DFT results

According to PBE, SnPbSe2 (R-3m) has a calculated density of 6.942 g/cc, a mean nearest-neighbour distance of 3.054 angstrom, an a of 4.341 angstrom, a lattice parameter c of 21.28 angstrom and an average distance from the Se site to its 6 nearest neighbors of 3.070 angstrom. At the PBE+U level, Sr5ScMn2O10 (I4/mmm) shows a maximum spin magnetic moment on a single atom of 3.520 μB. At the PBE level, Ni2PtFe (R-3m) shows a net magnetization of 1.07 Bohr magnetons per atom. According to PET-OMAD-S (machine-learned potential), ordered Hf0.5Ti0.5C (C2/m) (+1.2% (100) biaxial strain) has a volume per atom of 11.3 A^3/atom.